Calculated properties

Formula & Space group & Case & Functional & Remark & Result \\
\hline
Pt$_{4}$HfSe$_{10}$ & P$\bar{3}$m1 & neutral Hf antisite on the Pt site ($\mathrm{Hf_{Pt}}$) (site 1 of 2), 45-site supercell & rev-vdW-DF2 & - & DOS within ~0.4 eV of E$_{F}$ 0.227 states/eV per atom \\
ZnNi$_{8}$Ir$_{2}$ & C2/m & Ag replacing Ir ($\mathrm{Ag_{Ir}}$), 1 of 6 replaced & PBEsol & - & DOS within ~0.4 eV of E$_{F}$ 1.559 states/eV per atom; spin polarization near the Fermi level -4.76 %; highest spin magnetic moment among all atomic sites 0.128 μ_B \\
Pt3Si & Pnma & Ga substituting for Si, 1 in 8 & PBEsol & - & DOS within ~0.4 eV of E$_{F}$ 0.343 states/eV per atom \\
MgMn2Rh3 & P4/mmm & neutral Rh vacancy (14-fold site), 24-atom cell & PBEsol & - & DOS within ~0.4 eV of E$_{F}$ 0.961 states/eV per atom; spin polarization near the Fermi level 51.01 %; net magnetic moment of the simulation cell (spin only) 29.68 μ_B; highest spin magnetic moment among all atomic sites 3.291 μ_B \\
Zn$_{6}$Cr & I4/mmm & Au replacing Zn ($\mathrm{Au_{Zn}}$) (site 1 of 2), 1 of 24 replaced & PBEsol & - & DOS within ~0.4 eV of E$_{F}$ 0.457 states/eV per atom; spin polarization near the Fermi level -18.13 %; net magnetic moment of the simulation cell (spin only) 2.147 μ_B; highest spin magnetic moment among all atomic sites 2.123 μ_B \\
InRu$_{3}$Sc$_{4}$ & P4/mmm & - & vdW-DF3-opt1 & - & DOS within ~0.4 eV of E$_{F}$ 0.532 states/eV per atom \\
Cu$_{2}$CaP$_{2}$ & I4/mmm & neutral Ca monovacancy ($\mathrm{V_{Ca}}$), 25-site supercell & LDA & - & DOS within ~0.4 eV of E$_{F}$ 0.198 states/eV per atom \\
BiIn$_{2}$RuO$_{8}$ & Cmmm & neutral O monovacancy ($\mathrm{V_{O}}$) (next to 1 Bi, 1 In and 1 Ru), 24-site supercell & PBEsol & - & DOS within ~0.4 eV of E$_{F}$ 0.358 states/eV per atom; spin polarization near the Fermi level 24.43 %; net magnetic moment of the simulation cell (spin only) 2.629 μ_B; highest spin magnetic moment among all atomic sites 0.868 μ_B \\
AlFe$_{4}$Hf & F$\bar{4}$3m & vanadium replacing Hf, 1 of 4 replaced & AM05 & doubtful & DOS within ~0.4 eV of E$_{F}$ 0.841 states/eV per atom; spin polarization near the Fermi level -2.92 %; net magnetic moment of the simulation cell (spin only) 24.83 μ_B; highest spin magnetic moment among all atomic sites 1.758 μ_B \\
Mo$_{6}$Nb$_{5}$Ta & C2/m & Hf replacing Nb ($\mathrm{Hf_{Nb}}$) (site 3 of 3), 1 of 10 replaced & rev-vdW-DF2 & - & DOS within ~0.4 eV of E$_{F}$ 0.788 states/eV per atom \\
WH & P-3m1 & Ta substituting for W, 1 in 18 & HSE06 & - & DOS within ~0.4 eV of E$_{F}$ 0.299 states/eV per atom \\
AlZr$_{6}$Mg & P4/mmm & Sn replacing Al ($\mathrm{Sn_{Al}}$), 1 of 4 replaced & optB88-vdW & - & DOS within ~0.4 eV of E$_{F}$ 0.993 states/eV per atom \\